Simulation summary

Calculations on the product complex of the gas-phase ligand exchange Mo((CH3)3CN)2(N(CH3)2)2 + SiH2Cl2 → MoH((CH3)3CN)2(N(CH3)2) + SiHCl2N(CH3)2 (singlet spin state) with ωB97M-V//ωB97X-D3(BJ) (remark: not checked against measurements) yield an enthalpy relative to the separated reactants at 298 K of -80.2 kJ/mol.